First-principles data

Crystal  Symmetry  Case  Theory  Remark  Result
Pca2₁ HfO₂ with La on 6.25% and Nb on 6.25% of the cation sites  -  (001) film at 0% biaxial strain, one quasi-random Hf28La2Nb2O64 cell, single domain, axis 1 the long one and 3 along the polarization as counted from fluorite  DFT (LDA)  not checked against measurements  piezoelectric charge constant d33,f of a clamped film, perpendicular to the film plane -4.46 pm/V
bare Mo(110)  -  etch step HCl(g) → Cl (on 3 Mo) + H (on 3 Mo) (HCl breaking its H-Cl bond), 1.12 nm² cell  r2SCAN+rVV10  not checked against measurements  adsorption energy before reaction (negative if bound) -0.43 eV; reaction energy ΔE_r from the isolated reactants to the product -2.63 eV
amorphous form of InGaZnO₄  -  In atom (bonded to 5 O; to 6 O without the defect; 2.36 Å from the defect) at an O vacancy holding two H (charge +2; as one H on metal and a hydroxyl; the missing O was bonded to 3 In and 1 Ga; nearest metals In at 2.1 Å, In at 2.2 Å, Ga at 2.3 Å, In at 2.4 Å and Ga at 3.4 Å)  LAK on r2SCAN geometries  such values missed their lab check, which had only other elements; a learned potential made the glass  C_Q(¹¹⁵In) -119 MHz
cubic intermetallic RuAl  Pm-3m  interstitial boron diffusion, at the highest saddle for diffusion in three dimensions, B next to 4 Ru and 1 Al  DFT-r2SCAN  -  B Bader charge -0.47 e; V_Bader(B) 8.5 Å^3